DFT results

Task: estimate the LDA result for RhYTe [F-43m].
Answer: mean electron mass 0.17 m_e

Task: estimate the PBEsol+SOC result for TiHg [P4/mmm].
Answer: net moment 0.34 μB/atom

Q: What does optB88-vdW give for Rb2BrI [R-3m] (remark: without LO-TO splitting)?
A: The top optical phonon is 94 cm-1.

Q: What does r2SCAN give for AlB4N5 [Imm2] (at 12 GPa) (remark: without LO-TO splitting)?
A: The top optical phonon is 1197 cm-1.

Task: estimate the PBEsol result for Al5In3P6Sb2 [R3m] (remark: without LO-TO splitting).
Answer: top optical phonon 432 cm-1

Q: What does LDA give for PtTa [R-3m] (remark: doubtful: it includes the strain energy of another functional's geometry)?
A: The energy relative to the P4/mmm structure is 315.1 meV/atom.

Q: What does r2SCAN give for Au3Ti [Pm-3m]?
A: The density of states within about 0.2 eV of the Fermi level is 0.886 states/eV per atom, the mean Fermi velocity is 3.695 10⁵ m/s and the spin polarisation near the Fermi level is 45.93 %.

Q: What does rVV10 give for HgGeS [P3m1] (under biaxial strain of +2.4% in the (0001) plane)?
A: The lowest optical phonon at the zone centre (negative if imaginary) is 28.45 cm⁻¹.